## Bi2O2Te (No. 139), biaxially strained by -1.6% in the (001) plane
MACE-MPA-0 (machine-learned potential) results
lowest optical phonon at the zone centre (negative if imaginary): 42.30 cm⁻¹